| formula | theory | remark | result |
|---|---|---|---|
| β-Ga2O3/β-Al0.25In0.25Ga1.5O3 interface, coherently strained to (010)-oriented β-Ga2O3 | a dielectric-dependent hybrid with spin–orbit coupling | - | conduction band discontinuity ΔEc (positive if higher in β-Al0.25In0.25Ga1.5O3) 0.004 eV; calculated band gap Eg of β-Ga2O3 5.041 eV; calculated band gap Eg of β-Al0.25In0.25Ga1.5O3 5.016 eV |
| Sr0.5Pb0.5Sn0.25Ge0.75O3/CaHf0.5Sn0.5O3 on KTaO3(001) | a dielectric-dependent hybrid with spin–orbit coupling | this method failed a lab check: barrier for electrons | conduction band discontinuity ΔEc (positive if higher in CaHf0.5Sn0.5O3) 3.774 eV |
| Si/Si1−xGex (x = 0.15625) interface, coherently strained to (110)-oriented Si0.75Ge0.25 | HSE06 with spin–orbit coupling | - | conduction band discontinuity ΔEc (positive if higher in Si0.84375Ge0.15625) 0.085 eV; valence band discontinuity ΔEv (positive if higher in Si) -0.085 eV; calculated band gap Eg of Si 1.052 eV; calculated band gap Eg of Si0.84375Ge0.15625 1.053 eV |
| CdSe/Zn0.875Cd0.125S0.125Te0.875 on GaSb(001) | HSE06 with spin–orbit coupling | - | conduction band discontinuity ΔEc (positive if higher in Zn0.875Cd0.125S0.125Te0.875) 1.091 eV; valence band discontinuity ΔEv (positive if higher in CdSe) -0.741 eV; calculated band gap Eg of CdSe 1.388 eV; calculated band gap Eg of Zn0.875Cd0.125S0.125Te0.875 1.738 eV |